First-principles data

ωB97M-V//ωB97X-D3(BJ) predicts that the gas-phase reaction e + MgBr → Br⁺ + Mg + 2e (remark: not checked against measurements) has a 0 K thermochemical threshold energy of 14.10 eV. r²SCAN-D4//ωB97X-D3(BJ) gives the gas-phase dissociative electron attachment e⁻ + SiMe3Cl → SiMe2Cl + CH3⁻ (remark: not checked against measurements) a 0 K thermochemical threshold energy of 3.77 eV. PBE0-D3(BJ)//ωB97X-D3(BJ) predicts that the gas-phase DI process e⁻ + B(CF3)3 → B(CF3)2⁺ + CF3 + 2e⁻ accompanied by isomerization of the fragment ion (remark: not checked against measurements) has a 0 K thermochemical threshold energy of 9.93 eV. r²SCAN-D4//ωB97X-D3(BJ) predicts that the reaction HfH2Cl(g) + e⁻ → HfHCl⁻(g) + H(g) (remark: not checked against measurements) has a 0 K thermochemical threshold energy of 2.31 eV. r²SCAN-D4//ωB97X-D3(BJ) predicts that the gas-phase electron-impact dissociative ionization IrF5 + e⁻ → F⁺ + IrF4 + 2e⁻ (remark: not checked against measurements; includes a large, rough spin-orbit shift) has a 0 K thermochemical threshold energy of 19.71 eV. B2GP-PLYP-D3(BJ)//ωB97X-D3(BJ) predicts that the gas-phase dissociative electron attachment e⁻ + MoO2Cl2(AsH3) → MoOCl2(AsH3)⁻ + O (remark: not checked against measurements) has a 0 K thermochemical threshold energy of 4.18 eV. PBE0-D3(BJ)//ωB97X-D3(BJ) gives the gas-phase dissociative electron attachment e⁻ + GeMeCl3 → GeMeCl2⁻ + Cl (remark: not checked against measurements) a 0 K thermochemical threshold energy of 1.20 eV. CCSD(T)//ωB97X-D3(BJ) predicts that the CH3OCF2 + H⁻ channel of DEA to gaseous CHF2OCH3 (parent molecule: difluoromethyl methyl ether) (remark: not checked against measurements) has a 0 K thermochemical threshold energy of 3.71 eV. r²SCAN-D4//ωB97X-D3(BJ) predicts that the gas-phase dissociative ionization e⁻ + Si2 → Si⁺ + Si + 2 e⁻ (parent molecule: disilicon) (remark: not checked against measurements) has a 0 K thermochemical threshold energy of 11.64 eV. r²SCAN-D4//ωB97X-D3(BJ) predicts that the gas-phase ion-pair formation e⁻ + InCl(OiPr) → In(OiPr)⁺ + Cl⁻ + e⁻ (remark: not checked against measurements) has a 0 K thermochemical threshold energy of 6.82 eV. CCSD(T)//ωB97X-D3(BJ) predicts that e + OCH3 → O + CH3+ + 2e (dissociative ionization, gas phase) (parent molecule: methoxy radical) (remark: not checked against measurements) has a 0 K thermochemical threshold energy of 13.57 eV. r²SCAN-D4//ωB97X-D3(BJ) predicts that the gas-phase ion-pair formation e⁻ + ZrCp2Cl → ZrCpCl⁺ + Cp⁻ + e⁻ (remark: not checked against measurements) has a 0 K thermochemical threshold energy of 9.01 eV. ωB97M-V//ωB97X-D3(BJ) gives the TaCl3(NSi2H6) + Cl⁻ channel of DEA to gaseous TaCl4(NSi2H6) (remark: not checked against measurements) a 0 K thermochemical threshold energy of 0.24 eV. B2GP-PLYP-D3(BJ)//ωB97X-D3(BJ) gives the gas-phase dissociative ionization e⁻ + SiMe(CF3) → Si(CF3)⁺ (rearranged) + CH3 + 2 e⁻ (remark: not checked against measurements) a 0 K thermochemical threshold energy of 9.74 eV. CCSD(T)//ωB97X-D3(BJ) gives the gas-phase dissociative electron attachment e⁻ + RhO(OH) → Rh(OH)⁻ + O (remark: not checked against measurements; some of this molecule's thresholds have a large triples correction; a ground state's spin is unsure) a 0 K thermochemical threshold energy of 3.22 eV. CCSD(T)//ωB97X-D3(BJ) predicts that the electron-induced fragmentation of a free ZnCl(OSiH3) molecule into ZnCl + SiH3O⁺ + 2e⁻ with the ion in a rearranged structure (remark: not checked against measurements) has a 0 K thermochemical threshold energy of 10.77 eV. B2GP-PLYP-D3(BJ)//ωB97X-D3(BJ) predicts that the gas-phase ion-pair formation e⁻ + GaF3(thf) → GaF3⁻ + THF⁺ + e⁻ (thf: tetrahydrofuran) (remark: not checked against measurements) has a 0 K thermochemical threshold energy of 9.01 eV. B2GP-PLYP-D3(BJ)//ωB97X-D3(BJ) predicts that the gas-phase dissociative ionization e⁻ + GeH3(OSiMe3) → GeH3⁺ + OSiMe3 + 2 e⁻ (remark: not checked against measurements) has a 0 K thermochemical threshold energy of 12.45 eV. CCSD(T)//ωB97X-D3(BJ) predicts that electron ionization of gaseous AuCl(PH3) with neutral loss of AuCl to leave PH3⁺ and 2 free electrons (remark: not checked against measurements) has a 0 K thermochemical threshold energy of 12.22 eV. PBE0-D3(BJ)//ωB97X-D3(BJ) predicts that the gas-phase dissociative ionization e⁻ + InMe(OSiMe3) → In(OSiMe3) + CH3⁺ + 2 e⁻ (remark: not checked against measurements) has a 0 K thermochemical threshold energy of 10.57 eV. r²SCAN-D4//ωB97X-D3(BJ) gives the gas-phase electron-impact dissociative ionization FCO + e⁻ → O⁺ + CF + 2e⁻ (remark: not checked against measurements) a 0 K thermochemical threshold energy of 20.80 eV. ωB97M-V//ωB97X-D3(BJ) gives the reaction MgBr(NH2)(g) + e⁻ → Mg(NH2)⁻(g) + Br(g) (remark: not checked against measurements) a 0 K thermochemical threshold energy of 3.17 eV. PBE0-D3(BJ)//ωB97X-D3(BJ) predicts that the gas-phase dissociative ionization e⁻ + dmae → CH2NMe2⁺ + HCHO + 2 e⁻ (parent molecule: 2-dimethylaminoethoxyl radical) (remark: not checked against measurements) has a 0 K thermochemical threshold energy of 6.01 eV. r²SCAN-D4//ωB97X-D3(BJ) predicts that the gas-phase dissociative ionization e⁻ + AlMe2(NHMe) → AlMe(NHMe) + CH3⁺ + 2 e⁻ (remark: not checked against measurements) has a 0 K thermochemical threshold energy of 13.43 eV. ωB97M-V//ωB97X-D3(BJ) predicts that the HOPO2OH + H⁻ channel of DEA to gaseous H3PO4 (parent molecule: phosphoric acid) (remark: not checked against measurements) has a 0 K thermochemical threshold energy of 4.07 eV. r²SCAN-D4//ωB97X-D3(BJ) predicts that the gas-phase dissociative ionization e⁻ + SH(NEt2) → SH⁺ + NEt2 + 2 e⁻ (remark: not checked against measurements) has a 0 K thermochemical threshold energy of 12.61 eV. CCSD(T)//ωB97X-D3(BJ) predicts that the reaction TaF4Cl(g) + e⁻ → TaF3Cl⁻(g) + F(g) (remark: not checked against measurements) has a 0 K thermochemical threshold energy of 3.82 eV. CCSD(T)//ωB97X-D3(BJ) gives the gas-phase dissociative ionization e⁻ + ZnMe(nPr) → Zn(nPr) + CH3⁺ + 2 e⁻ (remark: not checked against measurements) a 0 K thermochemical threshold energy of 12.96 eV. B2GP-PLYP-D3(BJ)//ωB97X-D3(BJ) predicts that electron ionization of gaseous BCl(OH2) with neutral loss of BCl to leave H2O⁺ and 2 free electrons (remark: not checked against measurements) has a 0 K thermochemical threshold energy of 12.59 eV. B2GP-PLYP-D3(BJ)//ωB97X-D3(BJ) gives the gas-phase dissociative electron attachment e⁻ + CF3I → CF2I⁻ + F (remark: not checked against measurements) a 0 K thermochemical threshold energy of 2.64 eV. r²SCAN-D4//ωB97X-D3(BJ) gives the gas-phase ion-pair formation e⁻ + SiMe2(NiPr2) → SiMe2⁻ + NiPr2⁺ (rearranged) + e⁻ (remark: not checked against measurements) a 0 K thermochemical threshold energy of 7.44 eV. ωB97M-V//ωB97X-D3(BJ) gives the gas-phase dissociative ionization e⁻ + Mo(MeCp)(CO)2 → Mo(CO)2 + MeCp⁺ + 2 e⁻ (remark: not checked against measurements; a ground state's spin is unsure) a 0 K thermochemical threshold energy of 12.45 eV.